DFT results

Ba9In4(100) surface (space group I4/m, tetragonal), Ba termination above In / DFT (r2SCAN) / workfunction: 2.38 eV
Ba4Sc3O10(101) surface (space group I4/mmm, tetragonal), ScO termination above O, ScO, O and Ba / DFT (r2SCAN) / workfunction: 4.83 eV
NiIr3O6(11-1) surface (space group P2/m, monoclinic), O termination above 2 O / DFT (r2SCAN) / workfunction: 5.08 eV
Ba2MgGa3Al4(001) surface (space group P-4m2, tetragonal), Ba termination above Ga / DFT (r2SCAN) / workfunction: 2.06 eV
Ca2AgSi3(010) surface (space group Fmmm, orthorhombic), 2 Ca termination above AgSi3 / DFT (r2SCAN) / workfunction: 3.38 eV
V3Sn(111) surface (space group Pm-3n, cubic), 3 V termination above Sn / DFT (r2SCAN) / workfunction: 3.86 eV
BaPdIn2Sn(112) surface (space group I4mm, tetragonal), Pd termination above BaIn2 / DFT (r2SCAN) / workfunction: 3.43 eV
Ta3Cr3C(110) surface (space group Fd-3m, cubic), a half-occupied layer of Cr termination above Ta2Cr3C / DFT (r2SCAN) / workfunction: 4.08 eV
Sc5Si2Te(101) surface (space group I4/mcm, tetragonal), a half-occupied layer of Sc termination above Sc and Si / DFT (r2SCAN) / workfunction: 3.05 eV
Yb3AuIn3Ge2 (space group P-62m), (0001) surface, ending in In3Ge2 over Yb3Au / DFT (r2SCAN) / workfunction: 4.65 eV
Nb6Sn5(013) surface (space group Immm, orthorhombic), Nb termination above Nb2Sn6 / DFT (r2SCAN) / workfunction: 4.23 eV
Pd5AlGe(100) surface (space group P4/mmm, tetragonal), a half-occupied layer of Pd2Al termination above Pd3Ge / DFT (r2SCAN) / workfunction: 4.54 eV